Simulation summary

1. single gas-phase pair of neutral Sr and Xe atoms, head-on impact, CM-frame energies, lowest electronic state obtained: scalar-relativistic MP2 (remark: not checked against measurements) distance of closest approach at 1 eV 2.826 Å, distance of closest approach at 3 eV 2.437 Å, distance of closest approach at 10 eV 2.039 Å, distance of closest approach at 30 eV 1.681 Å, distance of closest approach at 100 eV 1.295 Å, distance of closest approach at 300 eV 0.976 Å
2. Ge(OSiH3)(SiH3)2-SiH3 + OH⁻(aq) (Ge–Si cleavage, cluster model of SiGe under native oxide), 3 additional explicit H₂O, etchant at 1 mol L⁻¹, associative reaction path: ωB97M-V/SMD//B3LYP-D4 (remark: this method missed its lab check; in ωB97M-V/SMD it lies below a neighboring minimum, so is no barrier from that side) free energy of TS1 (Ge–O formation with H transfer) relative to the isolated reactants at 25 °C 27.4 kJ/mol
3. a free-standing (-111) film of 5 cation layers cut from monoclinic (P21/c) Hf0.5Zr0.5O2, Hf and Zr in alternate planes, with 1 HF taken up on each face per 44 Å² cell: r²SCAN+rVV10 (remark: not checked against measurements; sensitive to the arrangement of H) eff. coordination no., cation layer 1 from the higher-vacuum-level side 6.2, eff. coordination no., cation layer 2 from the higher-vacuum-level side 6.8, eff. coordination no., cation layer 3 from the higher-vacuum-level side 6.7, eff. coordination no., cation layer 4 from the higher-vacuum-level side 6.8, eff. coordination no., cation layer 5 from the higher-vacuum-level side 6.2
4. m-ZrO2 (110) slab in vacuum (P21/c, 3 cation layers), bare surfaces: one-shot HSE06 on r²SCAN+rVV10 orbitals and geometries (remark: this method missed its lab check; the k-mesh can miss a band edge) E_vac − E_VBM(bulk) on the side with the higher vacuum level 6.79 eV, IP (bulk VBM, lower-vacuum-level side) 6.69 eV
5. Ti(N(CH3)2)2(C2H4)Cl adsorbed on Al-terminated γ-TiAl(110): rev-vdW-DF2 (remark: this method missed its lab check) E_form (ref. Ti(s), CH4(g), NH3(g), HCl(g), H2(g)) 1.32 eV
6. reduced-density amorphous InGaZnO4 (ρ = 5.53 g cm⁻³), In atom (bonded to 5 O at 2.06 to 2.36 Å), quenched structure 8, no defects: DFT-r2SCAN (remark: such values missed their lab check, which had only other elements; a learned potential made the glass) quadrupole coupling constant C_Q of ¹¹⁵In 471 MHz, asymmetry η_Q of the quadrupole coupling tensor 0.34
7. L12 Al3Sc Σ5 (310)[001] STGB containing P substituted for Sc, solute coverage of 0.95 nm⁻²: PBEsol + Landauer transport (remark: the same calculation in r2SCAN missed its lab check on pure metals' clean boundaries; may not be converged) RA_doped − RA_clean 0.24 fΩ m², resistance-area product 2.00 fΩ m², mean electron reflection probability 53.8 %, G/A (Landauer) 0.2686 ×10¹⁵ S/m²
8. adsorbate-free AlAs(110), reaction Te (adatom) + As (top layer) → Te (top layer) + As (adatom) (an adatom's exchange into the top layer), surface supercell of 1.36 nm²: HSE06-D3(BJ)//r²SCAN+rVV10 (remark: not checked against measurements) reaction energy, E(products) − E(reactants) 0.00 eV
9. amorphous SiO2 with 4.1 OH per nm², reaction [C2H2N3]* + Mo(CO)6 → [C2H2N3]Mo(CO)5* + CO at a full inhibitor layer of 1,2,4-triazole (bound by triazole + OH* → C2H2N3* + H2O; 3.4 per nm²), 1.45 nm² cell, gas at 10 Pa: transition-state theory on rev-vdW-DF2//r²SCAN+rVV10 (remark: not checked against measurements; an unconfirmed saddle; one patch of a glass that a learned potential made; the slab has a lower form; with estimated vibrations) activation energy of the reaction from the adsorbed state, from the local Arrhenius slope at 250 °C 1.36 eV, log10[k(250 °C)/s⁻¹] for the adsorbed precursor state reacting -0.1, log10 of the back-reaction rate constant in s⁻¹ at 250 °C 4.7, log10 of the reaction probability at 250 °C -12.9
10. COOH(ads) → COH(ads) + O(ads) on the Ir(211) surface: r²SCAN+rVV10//rev-vdW-DF2 (remark: not checked against measurements) surface reaction energy ΔE, each adsorbate in its own cell -0.18 eV
11. Cu (111), bare, reaction [C2H4]H* + RuO4 → [C2H4]ORuO2(OH)* at a full inhibitor layer of iodoethane (bound by EtI → C2H5* + I*; 2.7 per nm²), cell footprint 1.48 nm², gas pressure set to 10 Pa: transition-state theory on rev-vdW-DF2//r²SCAN+rVV10 (remark: not checked against measurements; an upper limit; with estimated vibrations) common logarithm of the net per-site reaction rate in s⁻¹ at 150 °C, competition from other reactions ignored 4.3, common logarithm of the net per-site reaction rate in s⁻¹ at 250 °C, competition from other reactions ignored 4.3, common logarithm of the net per-site reaction rate in s⁻¹ at 350 °C, competition from other reactions ignored 4.2
12. amorphous Si2N2O slab bearing NH2 (1.7 nm⁻²), OH (3.4 nm⁻²) and NH (3.4 nm⁻²), reaction O-H* + HfCl4 → O-HfCl3* + HCl, supercell area of 1.18 nm²: ωB97M-V//r²SCAN+rVV10 (remark: not checked against measurements; its edge-sharing tetrahedra may be unusually reactive; one patch of a glass that a learned potential made; the slab has a lower form) ΔE_rxn (separated reactants → separated products) -0.47 eV
13. AuAl (P2_1/m), off-stoichiometric, +0.2 at.% Al, cell angle beta = 92 deg: RPBE + transition-state theory with r²SCAN vibrations (remark: the same calculation in r2SCAN missed its lab check on diffusion in compounds; a lower path may exist) Arrhenius activation energy of the b-axis mass-transport diffusion coefficient of complete formula units (not a tracer coefficient) at 300 °C 1.13 eV, log10 of the mass-transport (not tracer) diffusion coefficient of whole formula units in cm²/s at 100 °C along the b axis -18.0, log10 of the mass-transport (not tracer) diffusion coefficient of whole formula units in cm²/s at 300 °C along the b axis -13.4, log10 of the mass-transport (not tracer) diffusion coefficient of whole formula units in cm²/s at 400 °C along the b axis -11.7
14. clean TiN(100), reaction Ru(PhEt)(Et-chd) → Ru(PhEt)* + Et-chd* (Ru(PhEt)(Et-chd) = (1-ethyl-1,4-cyclohexadiene)(ethylbenzene)ruthenium) at a full inhibitor layer of aniline (bound by aniline → C6H6N* + ½ H2; 4.5 per nm²), supercell area of 1.78 nm²: r²SCAN+rVV10 (remark: not checked against measurements; a structure isn't fully relaxed; a surface atom is drawn up, over an unknown barrier; from a constrained structure, not a true saddle; its electronic state is in doubt) energy of the transition state with respect to the separated reactants 5.40 eV, transition-state energy relative to the adsorbed state 6.00 eV, transition-state destabilization by the inhibitor (positive if raised), inhibited minus uninhibited surface at their respective best sites 5.29 eV
15. pre-reaction complex of the gas-phase protolysis MoOF4 + N2H4 → MoO(NH2NH)F3 + HF, S = 0: PW6B95-D3(BJ)//ωB97X-D3(BJ) (remark: not checked against measurements) enthalpy change from the free reactants at 298 K -93.2 kJ/mol
16. reaction TiI4(g) + SiH2Cl2(g) → Ti(SiHCl2)I3(g) + HI(g): PBE0-D3(BJ)//ωB97X-D3(BJ) (remark: not checked against measurements) 298 K activation enthalpy for the singlet channel measured from the separated-reactant asymptote 171.1 kJ/mol